DFT results

NbSi2C3 (Imm2, #44)
functional: HSE06
calculated band gap E_g: 0.00 eV